First-principles data

ZrO2 (P42/nmc), -0.75% biaxial strain in the (110) plane
functional: HSE06@PBE
calculated bandgap energy: 6.04 eV
expt.: unstrained ZrO2 (tetragonal, P42/nmc): band gap = 5.8 eV